DFT results

Compound; Space group; Case; Functional; Result; expt.
trigonal AlAuCu; P3m1; at 9 gigapascals; DFT-r2SCAN; "lattice parameter a 2.813 angstrom; cell parameter along the c axis 6.160 angstrom; crystal density 11.31 g/cc; mean nearest-neighbour distance 2.550 angstrom; Au-site bond length averaged over the 12 nearest neighbours 2.751 angstrom"; -
GaAlO3; R3c; -; DFT-PBE; "lattice parameter a 4.931 angstrom; cell parameter along the c axis 13.32 angstrom; crystal density 5.138 g/cc; mean nearest-neighbour distance 1.900 angstrom"; -
monoclinic As3I3Sb4; C2/m; -; PBE+D3(BJ); "lattice parameter a 21.27 angstrom; lattice parameter b 4.023 angstrom; cell parameter along the c axis 6.932 angstrom; crystal density 6.124 g/cc; mean nearest-neighbour distance 2.803 angstrom; conventional-cell β 92.57 deg"; -
tetragonal ordered Hf0.5Zr0.5O2; P-4m2; (001) plane strained biaxially by +2.4%; DFT-PBE; "lattice parameter a 3.698 angstrom; cell parameter along the c axis 5.217 angstrom; crystal density 7.765 g/cc; mean nearest-neighbour distance 2.099 angstrom; distance from zirconium to the closest atom in its first coordination shell 2.102 angstrom; d_max from Zr to its first coordination shell 2.102 angstrom"; -
rhombohedral Sb; R-3m; +2% biaxial strain in the (0001) plane; DFT-PBEsol; "lattice parameter a 4.411 angstrom; cell parameter along the c axis 10.81 angstrom; crystal density 6.661 g/cc; mean nearest-neighbour distance 2.957 angstrom; distance from antimony to the closest atom in its first coordination shell 2.957 angstrom; d_max from Sb to its first coordination shell 3.301 angstrom"; "unstrained Sb (A7 rhombohedral (hexagonal axes), R-3m): a = 4.301, c = 11.26 Å; unstrained Sb (alpha (grey), rhombohedral, R-3m): density = 6.68 g/cm³ (298 K)"
Sr2HfRuO6; C2/m; +0.5% biaxial strain in the (100) plane; DFT-PBEsol; "lattice parameter a 9.747 angstrom; lattice parameter b 5.654 angstrom; cell parameter along the c axis 5.701 angstrom; crystal density 7.161 g/cc; mean nearest-neighbour distance 2.101 angstrom; distance from oxygen to the closest atom in its first coordination shell 1.969 angstrom"; -
orthorhombic FeNiO4Zn; Imma; (100) plane strained biaxially by +1%; DFT-PBE; "lattice parameter a 5.749 angstrom; lattice parameter b 5.885 angstrom; cell parameter along the c axis 8.446 angstrom; crystal density 5.670 g/cc; mean nearest-neighbour distance 1.929 angstrom; distance from nickel to the closest atom in its first coordination shell 1.980 angstrom"; -
tetragonal Co9NbTa2; P4/mmm; uniaxially strained by +0.75% along [110]; DFT-PBE; "lattice parameter a 3.651 angstrom; cell parameter along the c axis 10.88 angstrom; crystal density 11.28 g/cc; mean nearest-neighbour distance 2.570 angstrom; distance from niobium to the closest atom in its first coordination shell 2.569 angstrom; d_max from Nb to its first coordination shell 2.592 angstrom"; -
tetragonal AsCdCl3Mg2; P4/mmm; -; DFT-PBE; "lattice parameter a 5.495 angstrom; cell parameter along the c axis 5.303 angstrom; crystal density 3.550 g/cc; mean nearest-neighbour distance 2.665 angstrom"; -
tetragonal LuO4Ta; P-4m2; -; DFT-PBE; "lattice parameter a 3.564 angstrom; cell parameter along the c axis 5.327 angstrom; crystal density 10.30 g/cc; mean nearest-neighbour distance 2.077 angstrom; distance from lutetium to the closest atom in its first coordination shell 2.137 angstrom; d_max from Lu to its first coordination shell 2.137 angstrom"; LuO4Ta (phase not stated): density = 9.75 g/cm³
orthorhombic GaN6Sc5; Amm2; (001) plane strained biaxially by -1.5%; DFT-r2SCAN; "lattice parameter a 4.429 angstrom; lattice parameter b 3.587 angstrom; cell parameter along the c axis 19.48 angstrom; crystal density 4.061 g/cc; mean nearest-neighbour distance 2.095 angstrom; distance from scandium to the closest atom in its first coordination shell 2.068 angstrom"; -
rhombohedral ordered Sc0.5Al0.5N; R-3m; uniaxially strained by +2% along [11-20]; DFT-r2SCAN; "lattice parameter a 3.039 angstrom; cell parameter along the c axis 14.72 angstrom; crystal density 4.177 g/cc; mean nearest-neighbour distance 2.088 angstrom; distance from nitrogen to the closest atom in its first coordination shell 2.055 angstrom; d_max from N to its first coordination shell 2.216 angstrom"; -
cubic CaF2; -; -; DFT-PBE; "lattice parameter a 5.516 angstrom; crystal density 3.090 g/cc; mean nearest-neighbour distance 2.388 angstrom; distance from fluorine to the closest atom in its first coordination shell 2.388 angstrom; d_max from F to its first coordination shell 2.388 angstrom"; a = 5.46 Å (host lattice for dilute Eu2+ doping), density = 3.2 g/cm³ (fluorite, colorless)
tetragonal Co3PSr; P4/nmm; -; DFT-PBE; "lattice parameter a 5.644 angstrom; cell parameter along the c axis 4.868 angstrom"; -
monoclinic PtSe4Zr; P2/m; -; PBE+D3(BJ); "lattice parameter a 5.889 angstrom; lattice parameter b 3.756 angstrom; cell parameter along the c axis 6.031 angstrom; crystal density 7.507 g/cc; mean nearest-neighbour distance 2.584 angstrom; conventional-cell β 93.05 deg"; -
Pd3Cu3Sn2; R-3m; at 4 GPa; DFT-r2SCAN; "lattice parameter a 4.337 angstrom; cell parameter along the c axis 21.65 angstrom; crystal density 10.56 g/cc; mean nearest-neighbour distance 2.627 angstrom; distance from palladium to the closest atom in its first coordination shell 2.637 angstrom; d_max from Pd to its first coordination shell 3.081 angstrom"; -